Computed values

Within scalar-relativistic r2SCAN, an isolated neutral Cs–Os atom pair (lowest-energy electronic solution found, classical scattering integral over the repulsive part of the pair potential, Cs impact on Os at rest, energy as E$_{lab}$) (remark: not checked against measurements) is found to have a nuclear stopping cross section (at 170 eV) of 472 eV Å², a nuclear stopping cross section (at 510 eV) of 940 eV Å², a nuclear stopping cross section (at 1699 eV) of 1820 eV Å² and a nuclear stopping cross section (at 5096 eV) of 3080 eV Å². Within scalar-relativistic r2SCAN, an isolated pair of neutral Kr and Ru atoms (lowest electronic state found, classical scattering by the repulsive part of the potential, Ru striking Kr at rest, by laboratory energy) (remark: not checked against measurements) is found to have a nuclear stopping cross section (at 221 eV) of 512 eV Å², a nuclear stopping cross section (at 662 eV) of 985 eV Å², a nuclear stopping cross section (at 2206 eV) of 1800 eV Å² and a nuclear stopping cross section (at 6618 eV) of 2810 eV Å². an isolated pair of neutral Sc and Ti atoms (lowest electronic state found, classical scattering by the repulsive part of the potential, Ti striking Sc at rest, by laboratory energy) was studied in scalar-relativistic r2SCAN (remark: not checked against measurements), where its nuclear stopping cross section (at 206 eV) equals 330 eV Å², its nuclear stopping cross section (at 619 eV) equals 581 eV Å², its nuclear stopping cross section (at 2065 eV) equals 998 eV Å² and its nuclear stopping cross section (at 6194 eV) equals 1400 eV Å².